* CuMg4Ni3O8 (space group No. 12): r2SCAN+U bulk modulus K 184 GPa
* Co2FeSbO6 (space group R3): r2SCAN+U bulk modulus K 185 GPa
* low-temperature orthorhombic La2NiO4: r2SCAN+U bulk modulus K 141 GPa
* Mn13Pd7Ga (space group C2): r2SCAN meta-GGA bulk modulus K 115 GPa
* Zr2CrB2 (space group No. 127): r2SCAN meta-GGA bulk modulus K 167 GPa
* Sr2LaMnGeF5 (space group No. 186): r2SCAN+U bulk modulus K 68 GPa
* A15 Nb3Te: r2SCAN meta-GGA bulk modulus K 177 GPa
* Li5Ba4B30 (space group P4/m): r2SCAN meta-GGA bulk modulus K 147 GPa